Computed values

1. KPd5P3 [Cmcm]: a learned potential, Reuss's bound at 300 K, on a structure that the potential relaxed and DFT didn't Reuss bulk modulus at 300 K from a machine-learning interatomic potential 100.3 GPa